osmium silicide (Os2Si) (space group Pbam) by DFT (r2SCAN) -> D_calc 16.98 g/cm3, atomisation energy per atom 7.17 eV atom⁻¹, density of states at the Fermi level 0.393 per eV per atom
Zr-Nb-Mn compound ZrNbMn4 (space group R3m) by DFT (r2SCAN) -> D_calc 7.10 g/cm3, E_hull (compound itself excluded from the hull) 48 meV per atom, atomisation energy per atom 4.23 eV atom⁻¹, density of states at the Fermi level 0.68 per eV per atom
nickel gallium antimonide (NiGa2Sb3) (space group P3m1) by r2SCAN+rVV10 -> D_calc 6.42 g/cm3, E_hull (compound itself excluded from the hull) 64 meV per atom, atomisation energy per atom 3.40 eV atom⁻¹, density of states at the Fermi level 0.21 per eV per atom
ScGeNbO6 (space group Pbca) by DFT (r2SCAN) -> D_calc 5.43 g/cm3, E_hull (compound itself excluded from the hull) 25 meV per atom, atomisation energy per atom 6.31 eV atom⁻¹
vanadium silicide (V4Si) (space group P2_13) by DFT (r2SCAN) -> D_calc 5.81 g/cm3, E_hull (compound itself excluded from the hull) 170 meV per atom, atomisation energy per atom 4.92 eV atom⁻¹, density of states at the Fermi level 0.73 per eV per atom
palladium zirconium oxide (PdZrO3) (space group P2_1) by DFT (r2SCAN) -> D_calc 6.92 g/cm3, E_hull (compound itself excluded from the hull) 68 meV per atom, atomisation energy per atom 6.07 eV atom⁻¹
cesium mercury fluoride (CsHgF2) (space group P4/mmm) by DFT (r2SCAN) -> D_calc 5.60 g/cm3, E_hull (compound itself excluded from the hull) 77 meV per atom, atomisation energy per atom 2.76 eV atom⁻¹
Fe-Cu-Al compound Fe3CuAl6 (space group P4/mmm) by DFT (r2SCAN) -> D_calc 5.22 g/cm3, E_hull (compound itself excluded from the hull) 7 meV per atom, atomisation energy per atom 4.19 eV atom⁻¹, density of states at the Fermi level 0.19 per eV per atom
yttrium iron sulfide (Y2FeS4) (space group Pnma) by r2SCAN+rVV10 -> D_calc 4.16 g/cm3, E_hull (compound itself excluded from the hull) 68 meV per atom, atomisation energy per atom 5.52 eV atom⁻¹
FeCoRhSbAs4 (space group P2_1/c) by r2SCAN+rVV10 -> D_calc 7.51 g/cm3, E_hull (compound itself excluded from the hull) 150 meV per atom, atomisation energy per atom 4.07 eV atom⁻¹, density of states at the Fermi level 0.19 per eV per atom
Ge5OSe4 (space group P-3) by r2SCAN+rVV10 -> D_calc 5.24 g/cm3, E_hull (compound itself excluded from the hull) 47 meV per atom, atomisation energy per atom 3.83 eV atom⁻¹
NiIn4C2 (space group P21/m) by DFT (r2SCAN) -> D_calc 6.82 g/cm3, E_hull (compound itself excluded from the hull) 56 meV per atom, atomisation energy per atom 4.24 eV atom⁻¹, density of states at the Fermi level 0.29 per eV per atom
BaMgGeTe4 (space group I-4) by r2SCAN+rVV10 -> D_calc 4.90 g/cm3, E_hull (compound itself excluded from the hull) 50 meV per atom, atomisation energy per atom 3.50 eV atom⁻¹
calcium gadolinium oxide (Ca2Gd2O5) (space group Cmcm) by DFT (r2SCAN) -> D_calc 6.00 g/cm3, E_hull (compound itself excluded from the hull) 68 meV per atom, atomisation energy per atom 6.37 eV atom⁻¹
silver aluminum titanium oxide (AgAlTi2O6) (space group C2/m) by DFT (r2SCAN) -> D_calc 5.02 g/cm3, E_hull (compound itself excluded from the hull) 31 meV per atom, atomisation energy per atom 6.13 eV atom⁻¹
indium aluminum telluride (InAlTe3) (space group Cc) by DFT (r2SCAN) -> D_calc 4.97 g/cm3, E_hull (compound itself excluded from the hull) 3 meV per atom, atomisation energy per atom 3.07 eV atom⁻¹
calcium zirconium carbide (CaZr5C3) (space group C2/m) by DFT (r2SCAN) -> D_calc 5.36 g/cm3, E_hull (compound itself excluded from the hull) 73 meV per atom, atomisation energy per atom 6.60 eV atom⁻¹, density of states at the Fermi level 0.42 per eV per atom
BaCoZnAs2 (space group Imma) by DFT (r2SCAN) -> D_calc 6.17 g/cm3, E_hull (compound itself excluded from the hull) 78 meV per atom, atomisation energy per atom 3.45 eV atom⁻¹, density of states at the Fermi level 0.09 per eV per atom
zirconium tin oxide (ZrSn2O6) (space group P2_1/c) by r2SCAN+rVV10 -> D_calc 6.45 g/cm3, E_hull (compound itself excluded from the hull) 28 meV per atom, atomisation energy per atom 5.88 eV atom⁻¹
Na-Hg-Bi compound NaHgBi (space group Pnma) by r2SCAN+rVV10 -> D_calc 8.37 g/cm3, E_hull (compound itself excluded from the hull) 46 meV per atom, atomisation energy per atom 1.70 eV atom⁻¹, density of states at the Fermi level 0.18 per eV per atom
cadmium iridium oxide (Cd3IrO6) (space group R-3c) by DFT (r2SCAN) -> D_calc 7.33 g/cm3, E_hull (compound itself excluded from the hull) 90 meV per atom, atomisation energy per atom 3.73 eV atom⁻¹
OsTe2Cl12 (space group P-1) by r2SCAN+rVV10 -> D_calc 3.62 g/cm3, E_hull (compound itself excluded from the hull) 2 meV per atom, atomisation energy per atom 2.72 eV atom⁻¹
Ag2AlO(BO3) (space group Pna2_1) by DFT (r2SCAN) -> D_calc 5.01 g/cm3, E_hull (compound itself excluded from the hull) 123 meV per atom, atomisation energy per atom 5.17 eV atom⁻¹
KCr2OF5 (space group P4/mmm) by r2SCAN+U -> D_calc 3.63 g/cm3
Be(NO3)F (space group I2_12_12_1) by r2SCAN+rVV10 -> D_calc 1.64 g/cm3, E_hull (compound itself excluded from the hull) 14 meV per atom, atomisation energy per atom 4.52 eV atom⁻¹
scandium gallium oxide (ScGaO2) (space group P2_1/c) by DFT (r2SCAN) -> D_calc 4.62 g/cm3, E_hull (compound itself excluded from the hull) 73 meV per atom, atomisation energy per atom 5.92 eV atom⁻¹, density of states at the Fermi level 0.05 per eV per atom
Be2B2O5 (space group P2_1) by DFT (r2SCAN) -> D_calc 3.10 g/cm3, atomisation energy per atom 6.42 eV atom⁻¹
Au2(Se2)2(S2O6) (space group C2/m), no spin by r2SCAN+rVV10 -> D_calc 5.69 g/cm3, atomisation energy per atom 3.63 eV atom⁻¹
calcium ruthenium germanide (CaRuGe2) (space group Cmcm), no spin by DFT (r2SCAN) -> D_calc 6.01 g/cm3, atomisation energy per atom 4.55 eV atom⁻¹, density of states at the Fermi level 0.261 per eV per atom
NiScSe (space group I4/mmm) by r2SCAN+rVV10 -> D_calc 5.15 g/cm3, E_hull (compound itself excluded from the hull) 262 meV per atom, atomisation energy per atom 4.97 eV atom⁻¹
chromium niobium oxide (CrNbO5) (space group P2_1/m) by r2SCAN+U+rVV10 -> D_calc 4.08 g/cm3, E_hull (compound itself excluded from the hull) 84 meV per atom
magnesium manganese rhodium phosphide (MgMn2Rh2P4) (space group P2_1/c) by DFT (r2SCAN) -> D_calc 6.14 g/cm3, E_hull (compound itself excluded from the hull) 94 meV per atom, atomisation energy per atom 4.26 eV atom⁻¹, density of states at the Fermi level 0.39 per eV per atom